Simulation summary

1. NbI₅* → NbI₄* + I* on H-precovered, Si-terminated NbSi₂(10-12) (9.8 H/nm²), slab cell with a surface area of 1.53 nm²: r2SCAN+rVV10//rev-vdW-DF2 (remark: the same calculation in rev-vdW-DF2 missed its lab check on clean surfaces' barriers; the surface itself rearranges; the layer rearranges into a higher form than its reference, and a lower one may exist) activation barrier relative to the adsorbed reactant 0.20 eV, difference in gas-referenced transition-state energy between the covered and clean surfaces (covered − clean) 1.59 eV